First-principles data

* ZrCuGe (P4/nmm): SevenNet-l3i5 (machine-learned potential) atomic volume 16.6 Å³/atom
* NaCuHgSnSe4 (I-4), biaxial ε∥ = +2.4%, (110) plane: vdW-DF-C09 calculated electronic band gap 0.00 eV